Simulation summary

formula  symmetry  system  functional  remark  result
SrRhNiGa2  I-4m2, tetragonal  rhodium-site platinum, 1/5 substitution  HSE  -  substitution energy E_sub -0.14 eV
Zr2Ta3Ge4  P21/c, monoclinic  tantalum-site niobium (14-fold site), 1/12 substitution  r²SCAN+SOC  -  density of electronic states g(E) within roughly 0.4 eV on either side of the Fermi level 0.354 states/eV per atom
SnGeSi2O8  P-4, tetragonal  oxygen-site nitrogen (next to 1 Si), 1/16 substitution  HSE  doubtful  calculated width of the largest electronic gap close to EF 3.218 eV
Nb5BGe3  P63/mcm, hexagonal  germanium-site antimony, with 16.7% antimony  optB88-vdW  -  density of electronic states g(E) within roughly 0.4 eV on either side of the Fermi level 0.554 states/eV per atom
In6Ga2As4Sb3P  Fmm2, orthorhombic  -  r²SCAN  -  average nearest-neighbor distance around P (CN = 4) 2.572 Å
Mn3Sn(0001)  P63/mmc, hexagonal  8.5 Å thick film  r²SCAN  doubtful: it includes the strain energy of another functional's geometry  surface energy per unit area 0.94 J m⁻²
YWC2  Pnma, orthorhombic  -  GGA-PBEsol  -  density of electronic states g(E) within roughly 0.4 eV on either side of the Fermi level 0.321 states/eV per atom
MoSeTe  P63mc  -  r²SCAN+rVV10  -  calculated width of the largest electronic gap close to EF 0.801 eV; calculated gap between the highest occupied and lowest unoccupied levels 0.801 eV
Ag2HgSnS3Te(010)  Cm, monoclinic  16.3 Å thick film  HISS  doubtful: it includes the strain energy of another functional's geometry  surface energy per unit area 0.27 J m⁻²
YCu3Al2  Cmmm, orthorhombic  -  r²SCAN+SOC  -  density of electronic states g(E) within roughly 0.4 eV on either side of the Fermi level 0.374 states/eV per atom
BaNb2O6  Pbam, orthorhombic  niobium-site rhenium, 1/8 substitution  GGA-PBEsol  doubtful  substitution energy E_sub 4.94 eV
Co13Ni3  Amm2, orthorhombic  neutral vacancy on the nickel sublattice (next to 9 Co and 3 Ni), supercell of 32 atoms, under nickel-rich conditions  SevenNet-0 (machine-learned potential)  -  energy of formation 1.07 eV
Ir5Co4(110)  I4/mmm, tetragonal  11.0 Å thick film  SOGGA  not the ground state  net spin moment 0.79 μB/atom
AtBr2Cl  Cmc21  -  SCAN+rVV10  -  reciprocal of the direction-averaged inverse hole effective mass 1.298 m₀; energy relative to the composition-weighted average of AtCl3 and AtBr3 in their Cmc21 forms -7.882 meV atom⁻¹
vacancy-ordered double perovskite Cs2TeBr6(111)  -  18.8 Å thick film  r²SCAN  -  E_vac − E_VBM 6.14 eV
Mg2Cr2O7  C2/m  -  LDA  -  largest local magnetic moment (spin contribution) 1.016 μ_B
Tl3AsSeS2  Cm, monoclinic  -  GGA-PBEsol  -  calculated band gap 0.76 eV
Mg3Ni5O8  R-3m, rhombohedral  -  vdW-DF2  not the ground state  largest local magnetic moment (spin contribution) 1.552 μ_B
NbW2Mo8  C2/m  (100) surface, 11.2 Å film  GGA-PBEsol  -  work function Φ 4.09 eV
LiAgBi2Se4  P2/m, monoclinic  -  HSE  -  calculated width of the largest electronic gap close to EF 0.860 eV; calculated gap between the highest occupied and lowest unoccupied levels 0.860 eV
PdCuIn4  P4/mmm, tetragonal  -  LDA  -  mean atomic volume 20.3 Å³ per atom
KRhSe2  R-3m, rhombohedral  -  GGA-PBEsol  -  elastic modulus C13 36.04 GPa; elastic modulus C33 67.13 GPa; elastic modulus C44 29.18 GPa; ν (Hill average) 0.275
LiTiP2O7  P21, monoclinic  phosphorus-site silicon (site 2 of 2), 1/8 substitution  mBEEF  doubtful: it includes the strain energy of another functional's geometry  substitution energy E_sub -1.70 eV
Hf2TiCrN4  I-4m2  -  GGA-PBEsol  -  mean atomic volume 10.3 Å³ per atom